- Sc$_{3}$MgO (#221), neutral missing Sc atom, μ_Sc at the Sc-rich limit: DFT (r2SCAN) defect formation energy 1.57 eV
- Y4TiSi2O9F6 (Cmcm), neutral Si vacancy, Si-rich: DFT (r2SCAN) defect formation energy 13.00 eV
- CaFe$_{3}$O(PO$_{4}$)$_{3}$ (#11), neutral missing O atom, Wyckoff 2e, x = 0.12, y = 0.25, z = 0.09, oxygen-rich growth conditions: r²SCAN+U defect formation energy 3.21 eV
- RuIn$_{3}$ (#136), neutral missing Ru atom, μ_Ru at the Ru-rich limit: DFT (r2SCAN) defect formation energy 2.14 eV
- Y$_{4}$RhAl (#216), neutral missing Rh atom, μ_Rh at the Rh-rich limit: DFT (r2SCAN) defect formation energy 2.54 eV
- SrNiIn$_{4}$ (#63), neutral missing Sr atom, μ_Sr at the Sr-rich limit: DFT (r2SCAN) defect formation energy 2.62 eV
- Y$_{5}$Ru$_{2}$ (#15), neutral missing Ru atom, μ_Ru at the Ru-rich limit: DFT (r2SCAN) defect formation energy 1.49 eV
- Ba$_{3}$Al$_{2}$Ge$_{2}$ (#71), neutral missing Ge atom, μ_Ge at the Ge-rich limit: DFT (r2SCAN) defect formation energy 2.76 eV
- La$_{3}$TaO$_{7}$ (#2), neutral missing Ta atom, Wyck. 1b, frac. coords. 0 0 0.5, Ta-rich environment: DFT (r2SCAN) defect formation energy 16.03 eV
- Sr$_{2}$AgGe$_{3}$ (#69), neutral missing Sr atom, 8f site at (0.25, 0.25, 0.25), Sr-rich conditions: DFT (r2SCAN) defect formation energy 3.13 eV
- Hf$_{6}$Rh$_{7}$Al$_{16}$ (#225), neutral missing Rh atom, 4a position, fractional coordinates 0, 0, 0, rhodium-rich environment: DFT (r2SCAN) defect formation energy 2.93 eV
- langasite Ba$_{3}$Fe$_{3}$NbSi$_{2}$O$_{14}$, neutral missing Si atom, μ_Si at the Si-rich limit: r²SCAN+U defect formation energy 12.18 eV